Computed values

Tl₂Li₂GeTe₄ (No. 42) was studied in HSE, where its computed E_g equals 0.98 eV. Na4Ge2S5 (P-1) was studied in HSE, where its computed E_g equals 3.32 eV. In₃Ni₂Y (No. 191) was studied in r²SCAN, where its computed E_g equals 0.00 eV. Within HSE, tetragonal MoSi₂ is found to have a computed E_g of 0.00 eV.